At the a mean-field microkinetic model on optB88-vdW//rev-vdW-DF2 (worse than guessing on published processes) level, thermal ALD of Rh on Rh(111) from RhCp(CO)2, then H2O2 (doses: 10 Pa for 2 s then 100 Pa for 10 s, with 5 s purges) (remark: this model missed its lab check; depends on steps whose barriers are unknown; the model has no sink for the precursor's carbon, so any that stays limits growth; no growth of Rh, with solid C favoured; that may be false, as this functional puts deposition too far uphill) shows a net Rh growth per cycle at 100 °C of 0.00 atoms/nm².